HfWV2Si4 in Pmm2 was studied in MS-B86bl, where its computed band gap equals 0.00 eV. La4PSbAs2 in Cmmm (-0.75% biaxial strain in the (001) plane) was studied in CHGNet 0.3.0 (machine-learned potential), where its energy relative to the unstrained cell equals 0.607 meV/atom and its mean in-plane stress, positive in tension equals -0.448 GPa.